Simulation summary

Mg1 O2 S3 Zn4 [Imm2] by LDA (remark: doubtful: it includes the strain energy of another functional's geometry) => energy of mixing from MgZn4O5 and MgZn4S5 in the Imm2 structure 58.27 meV/atom